Simulation summary

At the r²SCAN with spin–orbit coupling level, mobile electrons in CuNbS3 (Pnma) (remark: The undoped crystal's own electrons and holes change the coefficient by 10 μV/K or more up to 10¹⁹ per cm³ at 600 K and up to 10²⁰ at 900 K, and the second set's often at heavier doping and lower temperature too. Those values, of which some even have their sign reversed, hang on the gap, and on giving electrons and holes the same relaxation time. r2SCAN usually makes a gap too narrow. HSE06 gives these bands a gap of 1.01 eV) shows a Seebeck coefficient at 900 K (doping 1e+18 per cm³) of 49 μV/K, a Seebeck coefficient at 900 K (doping 1e+19 per cm³) of -19 μV/K, a Seebeck coefficient at 900 K (doping 1e+20 per cm³) of -290 μV/K and a Seebeck coefficient at 900 K (doping 1e+21 per cm³) of -164 μV/K.
At the r²SCAN level, CNTi2 (P4/mmm) shows a rms displacement at 298 K (Ti, c) of 0.053 Å, a rms displacement at 298 K (Ti, perpendicular to c) of 0.055 Å, a rms displacement at 298 K (C, c) of 0.056 Å, a rms displacement at 298 K (C, perpendicular to c) of 0.057 Å, a rms displacement at 298 K (N, c) of 0.056 Å and a rms displacement at 298 K (N, perpendicular to c) of 0.059 Å.
According to r²SCAN+rVV10, Cu2MoS4 (P-42m) (at 600 K) has a median free path (heat carriers) of 20 nm, a median speed (heat carriers) of 2.4 km/s and a median lifetime (heat carriers) of 7.2 ps.
According to r²SCAN+rVV10, CdAs2 (I4122) has a rms displacement along one axis at 298 K (Cd) of 0.135 Å and a rms displacement along one axis at 298 K (As) of 0.102 Å.
According to r²SCAN, B2Ta3 (P4/mbm) has a mean linear thermal expansion (100 K) of 2.3 ppm/K, a mean linear thermal expansion (200 K) of 4.0 ppm/K, a mean linear thermal expansion (300 K) of 5.0 ppm/K, a mean linear thermal expansion (400 K) of 5.5 ppm/K, a mean linear thermal expansion (500 K) of 5.8 ppm/K and a mean linear thermal expansion (700 K) of 6.0 ppm/K.
At the r²SCAN level, CaS7Y4 (Cm) shows a largest longitudinal e of 1.62 C/m², a largest longitudinal g of 84.7 mV m/N and a largest clamped film e31f of 1.89 C/m².
According to r²SCAN, orthorhombic perovskite O3SrTc (Pnma) (for T = 600 K) has a median free path (heat carriers) of 3.4 nm, a median speed (heat carriers) of 3.3 km/s and a median lifetime (heat carriers) of 1.6 ps.
According to r²SCAN+rVV10, CsDyZnTe3 (Cmcm) (at 300 K) has a frequency below which heat is carried (50%) of 33 cm-1 and a frequency below which heat is carried (90%) of 81 cm-1.
According to r²SCAN, BaGeNi (Pnma) has a highest phonon energy of 39 meV.
According to r²SCAN, CaMg2N4W (Pmn2_1) (for T = 600 K) has a cubic forces at classical thermal displacements percent of harmonic of 21, a four phonon percent of heat carrying phonons scattering of 7 and a tunnelling percent of conductivity of 5.
According to r²SCAN+rVV10 and r²SCAN, NbO5Se (P1) has a largest shear thickness coupling k2 of 11.5 %, a largest clamped film e31f of 1.00 C/m² and a largest harvesting figure of 6.1 GPa.
At the r²SCAN+U+rVV10 level, FeH4KO14P4 (P-1) shows a mean on site force constant (K) of 43 N/m, a mean on site force constant (Fe) of 280 N/m, a mean on site force constant (H) of 187 N/m, a mean on site force constant (P) of 1034 N/m and a mean on site force constant (O) of 404 N/m.
According to r²SCAN with spin–orbit coupling, mobile electrons in La2LiO6V (P-1) (remark: The electrons are so heavy that they may hop rather than move in bands, which the calculation assumes) has a Seebeck coefficient at 600 K (doping 1e+18 per cm³) of -824 μV/K, a Seebeck coefficient at 600 K (doping 1e+19 per cm³) of -626 μV/K, a Seebeck coefficient at 600 K (doping 1e+20 per cm³) of -427 μV/K and a Seebeck coefficient at 600 K (doping 1e+21 per cm³) of -227 μV/K.
According to r²SCAN with spin–orbit coupling, ClIn (Cmcm) has a undoped Seebeck coefficient with scattering by density of states (600 K) of 17 μV/K and a undoped Seebeck coefficient with scattering by density of states (900 K) of 51 μV/K.
At the r²SCAN+rVV10 level, CaK2MgSb2 (P-4m2) (for T = 300 K) shows a lattice thermal conductivity within one 100 nm grain (a) of 1.9 W/(m K), a lattice thermal conductivity within one 100 nm grain (b) of 1.9 W/(m K) and a lattice thermal conductivity within one 100 nm grain (c) of 0.84 W/(m K).
At the r²SCAN level, NdO2Rb (R-3m) shows a rms displacement along one axis at 298 K (Rb) of 0.116 Å, a rms displacement along one axis at 298 K (Nd) of 0.073 Å and a rms displacement along one axis at 298 K (O) of 0.088 Å.